1. reaction AlH(Cp)* → Al(Cp)* + H* on Al/Ir-terminated IrAl(110): harmonic transition-state theory on RPBE//rev-vdW-DF2 (remark: DFT didn't follow the whole path) log10 of the forward rate constant in s⁻¹ (200 °C) 5.9, log10 of the forward rate constant in s⁻¹ (300 °C) 7.1, log10 of the forward rate constant in s⁻¹ (400 °C) 8.0, log10 of the backward rate constant in s⁻¹ (300 °C, per site at unit coverages) -4.4
2. Hf0.5Zr0.5O2 in the polar orthorhombic Pca2_1 structure with Gd replacing 6.25% and Ga replacing 6.25% of the cations, charge-balanced by vacancies on 3.12% of the O sites, unstressed, disorder represented by a single Hf14Zr14Gd2Ga2O62 quasirandom cell: hybrid DFT (HSE06) (remark: not checked against measurements) Hill bulk modulus 199 GPa, Hill shear modulus 92 GPa
3. reaction Ru(CH2CHCHCH2)(PhEt)(g) + H2(g) → Ru(s) + PhEt(g) + 2 C2H4(g), PhEt: ethylbenzene: ωB97M(2) with measured sublimation enthalpies (remark: the same calculation in ωB97M-V missed its lab check) reaction enthalpy at 298 K -0.26 eV
4. AlN(10-10) passivated with one NH2 group on every outermost Al and one H atom on every outermost N, band of the symmetric N-H stretch of weakly hydrogen-bonded NH2 bonded to Al (one mode per cell) at the reacting site after the step N-H* + Hf(NMe2)4 → N-Hf(NMe2)3* + HNMe2, 0.9 nm² supercell: DFT (PBEsol) (remark: the product may have lower forms) harmonic wavenumber 3374 cm-1
5. Cu(111) under 1.5% of biaxial compression: r2SCAN+rVV10 d-band centre of top-layer Cu relative to the Fermi level -2.69 eV
6. amorphous InGaZnO4 of low density (5.53 g/cm³), Ga atom (bonded to 4 O; 3.81 Å from the defect) at interstitial H (charge +1; as a hydroxyl; nearest metals Zn at 2.5 Å, Ga at 2.5 Å, Zn at 2.5 Å, Ga at 2.7 Å and Zn at 3.0 Å): DFT (r2SCAN) (remark: such values missed their lab check; a learned potential made the glass) quadrupole coupling C_Q of ⁷¹Ga -11.9 MHz, field-gradient asymmetry η 0.83
7. Rh lattice-matched in-plane to an Ir(100) substrate: RPBE (remark: the same calculation in r2SCAN+rVV10 missed its lab check on wetting) energy per atom to add monolayer 1 from the unstrained bulk metal (negative if it wets) -0.30 eV, energy per atom to add monolayer 2 from the unstrained bulk metal 0.06 eV, energy per atom to add monolayer 3 from the unstrained bulk metal 0.00 eV, change in surface energy from the first monolayer, against the bulk metal -0.63 J/m², binding energy per atom of the first monolayer against free atoms (positive if bound) 5.28 eV, energy per atom to bury the first monolayer under the substrate's top layer 0.31 eV
8. amorphous In-Zn oxide (In:Zn = 1:3), Zn atom (bonded to 4 O at 1.91 to 2.03 Å), defect-free, quenched sample 3: DFT (r2SCAN) (remark: such values missed their lab check; a learned potential made the glass) quadrupole coupling C_Q of ⁶⁷Zn 15.4 MHz, field-gradient asymmetry η 0.58
9. zincblende Si0.5Ge0.5, Mn incorporated on the Si sublattice, atomically ordered alloy, net magnetization 2 μB/cell (q = +1), 3 μB/cell (q = 0): DD-r2SCAN (remark: may be a broken-symmetry spin state; such values missed their lab check) vertical emission energy if radiative (electron capture at charge +1) 0.95 eV, vertical photoionization energy (electron release from charge 0) 1.06 eV, vertical photoionization energy (hole release from charge +1) 0.15 eV
10. Si4O5N2 on Si(001), Si atom (bonded to 1 O at 1.64 Å, 2 N at 1.77 to 1.79 Å and 1 Si at 2.56 Å; 1.4 Å from the defect's centre; 2.0 Å into the amorphous Si4O5N2 from the interface) at an O vacancy (charge 0; 2.7 Å into the amorphous Si4O5N2 from the interface) in a stack: HSE06 ΔSCF (remark: atoms' shifts narrowly missed their lab check; one small model of the interface; the frozen core made Si's shifts 12% too large in test molecules) core-level Si 2p binding-energy shift (relative to the same atom without the defect) -0.41 eV
11. CH3CH(CH3)NC(CH3)NC(CH3)CH3* → CH3CH(CH3)NC(CH3)NC(CH2)CH3* + H* on Co/Si-terminated CoSi(100): RPBE//rev-vdW-DF2 (remark: not checked against measurements) reaction energy (each species adsorbed separately) -0.32 eV
12. reaction RuCl2Br(g) + e⁻ → RuCl2⁺(g) + Br(g) + 2e⁻: CCSD(T)//ωB97X-D3(BJ) (remark: not checked against measurements) thermochemical threshold energy at 0 K 11.66 eV
13. OH-terminated amorphous Al2O3 (7.2 OH nm⁻²), reaction GaMe3 → GaMe2* + Me* (GaMe3 = trimethylgallium), supercell area 1.11 nm², p_gas = 10 Pa: transition-state theory on ωB97M-V//r2SCAN+rVV10 (remark: r2SCAN+rVV10 missed its lab check on sticking probabilities; includes a surface proton's move; one patch of a glass that a learned potential made; other bonds change too; the product can fall back, so it assumes a further step that takes 1 s; the slab has a lower form; with estimated vibrations) log10 of the net rate per site in s⁻¹, ignoring competing reactions (150 °C) -8.1, log10 of the net rate per site in s⁻¹, ignoring competing reactions (250 °C) -8.9, log10 of the net rate per site in s⁻¹, ignoring competing reactions (350 °C) -9.8, log10 of the net rate per site in s⁻¹, ignoring competing reactions (450 °C) -10.4
14. WSi2 (I4/mmm), C11b structure, in shear on (001) along [110], other stresses relaxed: DFT (r2SCAN) shear modulus (at small strain) 221 GPa
15. SiOCN (amorphous, 11 at% H, model formula Si40O40N18C10H14), one HCl molecule, most stable location in one simulation box, center-to-nearest-atom distance in undisturbed glass: 2.78 Å, shortest contact: H···O 1.80 Å: rev-vdW-DF2 on r2SCAN+rVV10 geometries (remark: not checked against measurements; the glass is a bond-switching model; for the intact gas, which may also react with the glass) solution energy (from the free gas, negative if bound) -0.48 eV
16. Al self-adatom on fcc Al(331), larger supercell (135 sites), unreconstructed surface: DFT (r2SCAN) (remark: this method missed its lab check; a lower path may exist) migration barrier (across [-110]) 0.87 eV
17. first transition state for hydrolysis of the In-As bond of the InAs cluster model InCl2(H2O)-AsH2 in aqueous solution, 3 further explicit waters, in pure water, hydrolysis; at this point: H transfer: B3LYP-D4/C-PCM In-As distance (bond to the leaving group) 2.591 Å, magnitude of the imaginary frequency 811 cm-1
18. polar orthorhombic (Pca21) ZrO2 with Al on 6.25% of the cation sites and F on 3.12% of the anion sites, stress-free, one quasi-random Zr30Al2O62F2 cell: r2SCAN+rVV10 volume per cation site 33.74 Å³, mean polar displacement of the anions from their fluorite sites 0.248 Å
19. beta-MoB (Cmcm, No. 63), r2SCAN-relaxed structure, c < a < b: LAK ballistic conductance per area (across the (111) plane) 1.04 ×10¹⁵ S/m²
20. amorphous HfO2 layer between (001)-oriented TiN electrodes, Hf atom (bonded to 7 O at 2.08 to 2.83 Å; 2.3 Å from the defect's centre; 3.0 Å into the amorphous HfO2 from the electrode's outer plane) at an O vacancy (4.3 Å into the amorphous HfO2 from the electrode's outer plane) in a stack: PBEsol ΔSCF on r2SCAN geometries (remark: atoms' shifts narrowly missed their lab check; one small model of the interface; the stack has a lower, rebuilt form; a final state screened by an electron from the metal, up to 1 eV under the poorly screened one; the oxide's binding energies are probably too high) difference of the Hf 4f binding energy from that of gaseous HfF4 (the solid's counted from the Fermi level, and the gas's from the vacuum level) -8.17 eV
21. Si(100)-2×1 surface saturated with H–Si–Si–OH dimers, all oriented the same way within a row, N atom (in C8H25N4Zr; bonded to 2 C and Zr; one of 3 alike) of reacted Zr(NMe2)4 (turned into C8H25N4Zr (with H from the slab, on O)), adsorbed at a surface density of 0.85 × 10¹⁴ per cm²: r2SCAN ΔSCF on r2SCAN+rVV10 geometries (remark: its lab check passed, but had no case like this; other products may be lower) core-level N 1s binding energy (from the vacuum level of the adsorbate-free surface, calibrated to one measured line) 402.36 eV
22. gaseous GaCl2(NEtMe), name: dichloro(ethylmethylamido)gallium: binary-encounter-Bethe (BEB) theory on Hartree-Fock orbitals with an ωB97M-V threshold (remark: not checked against measurements) peak total electron-impact ionization cross section 18.5 Å², electron energy at the peak of the ionization cross section 76 eV
23. hydroxylated MgO(111), with 13.1 bridging OH per nm², reaction OH* + EtSH → SEt* + H2O (surface group's replacement), 0.91 nm² cell: r2SCAN+rVV10 (remark: the product isn't quite the equation's) zero-point correction to the reaction energy (from the separated reactants to the separated products) -0.02 eV
24. gas-phase dissociative electron attachment e⁻ + BMeF → BF + CH3⁻: ωB97M-V//ωB97X-D3(BJ) (remark: not checked against measurements) thermochemical threshold energy at 0 K 2.00 eV